DFT (PBE) predicts that MoWSi4 (Cmmm) has a lattice constant a of 4.562 Å, a lattice constant b of 7.878 Å, a lattice constant c of 4.562 Å, a density of 7.943 g/cm³, a mean distance to the nearest neighbour of 2.611 Å and a shortest distance between two atoms of 2.601 Å.